We ran r2SCAN+rVV10 on CaO2(001) on Si(111) and found that its work of separation is 4.82 J/m², its shortest distance across is 1.59 Å and its interface dipole is 0.468 eV.

When Pt(100) on FeP2(101) is calculated with r2SCAN+rVV10 (remark: this method failed a lab check: work of separation), the work of separation is 3.95 J/m².

When Bi2MgO6(110) on Ge(110) is calculated with r2SCAN+rVV10, the work of separation is 3.29 J/m², the shortest distance across is 1.73 Å and the interface dipole is 2.51 eV.

When Nb3Pt(110) on MnSb(10-10) is calculated with r2SCAN+rVV10, the work of separation is 3.22 J/m², the shortest distance across is 2.74 Å and the contact potential is -0.481 eV.

When SrMoO4(001) on Ta3N5(110) is calculated with r2SCAN+rVV10, the work of separation is 0.985 J/m², the shortest distance across is 1.96 Å and the interface dipole is -0.731 eV.

We ran r2SCAN+rVV10 on Na2PtO2(011) on CaSnF6(01-12) and found that its work of separation is 0.768 J/m², its shortest distance across is 2.10 Å and its interface dipole is -2.06 eV.

When ThOS(001) on CaS(100) is calculated with r2SCAN+rVV10, the work of separation is 1.07 J/m², the shortest distance across is 2.68 Å and the interface dipole is 1.38 eV.

We ran r2SCAN+rVV10 on In(110) on Hf3Si2(100) and found that its work of separation is 2.41 J/m², its shortest distance across is 2.66 Å and its contact potential is 0.594 eV.

When Fm-3m Xe(111) on R3c BaB2O4(11-20) is calculated with r2SCAN+rVV10, the work of separation is 0.221 J/m², the shortest distance across is 3.27 Å and the interface dipole is 0.0751 eV.

We ran r2SCAN+rVV10 on RbNdSe2(10-14) on RbTbSe2(10-14) and found that its work of separation is 0.917 J/m², its shortest distance across is 2.91 Å and its interface dipole is -0.132 eV.

We ran r2SCAN+rVV10 on AcOCl(001) on CdSnP2(100) and found that its work of separation is 0.330 J/m², its shortest distance across is 3.20 Å and its interface dipole is 0.118 eV.

We ran r2SCAN+rVV10 on Nb(110) on BaSi2O5(100) (remark: this method failed a lab check: work of separation) and found that its work of separation is 0.440 J/m².